1. Tl2Te3 (C2/c): r²SCAN density 7.55 g/cm³, energy above competing phases -6 meV/atom, cohesive energy 2.43 eV/atom; vs observed: Tl2Te3 (monoclinic, Cc): density = 7.988 g/cm³ (X-ray density, X-ray diffraction)
2. β-Cu₂HgI₄: a fit to the RPA's screening (on r²SCAN's bands) inverse range of the screening 1.17 Å⁻¹
3. TlCl3 (C2/m): r²SCAN+rVV10 density 4.66 g/cm³, energy above competing phases -95 meV/atom, cohesive energy 2.51 eV/atom; vs observed: density = 4.7 g/cm³ (monoclinic), cohesive energy = 2.27 eV per atom (298 K)
4. V₃B₂P₂ (P6₃/mmc, #194), no spin: r²SCAN shear modulus 180 GPa, Young's modulus 426 GPa
5. Li₅Mg₂₄ (I-43m, #217): GGA-PBEsol theoretical band gap 0.00 eV
6. LaFeSb₂ (P4/nmm, #129): r²SCAN density 7.15 g/cm³, energy above competing phases 90 meV/atom, cohesive energy 4.11 eV/atom, states at Fermi level 0.39 per eV per atom
7. AcNiF₇ (P2₁, #4): r²SCAN volume 14.6 Å³ per atom
8. Ba₂CuO₂I₂ (I4/mmm, #139): r²SCAN largest atomic moment 0.49 μB, magnetisation 0.00 T, lead of parallel spins over the best other order -60 meV per magnetic atom
9. CaCu5-type YFe₅: r²SCAN shear modulus 60 GPa, Young's modulus 155 GPa
10. CoOsO₂Cl₄ (C2/m, #12): r²SCAN (remark: the magnetic order is undecided) largest atomic moment 2.50 μB, magnetisation 0.17 T, lead of parallel spins over the best other order 0.0 meV per magnetic atom
11. Li₃NbSeS₃ (I-43m, #217): HSEsol theoretical least direct gap 1.88 eV, density 3.48 g/cm³, energy above competing phases 57 meV/atom
12. Na₂CoO₃ (Cmc2₁, #36): r²SCAN+U density 3.02 g/cm³
13. VMn2Si6 (C222): r²SCAN volume 11.8 Å³ per atom
14. Mg2SCl2 (P-3m1): r²SCAN+rVV10 formation energy -2.01 eV per atom
15. Cs₃Si₂O₃(OH)₅ (Cm, #8): r²SCAN magnetic moment 0.00 μB per atom
16. LuMoF₆ (P4/m, #83): r²SCAN density 4.43 g/cm³, energy above competing phases 52 meV/atom, cohesive energy 5.35 eV/atom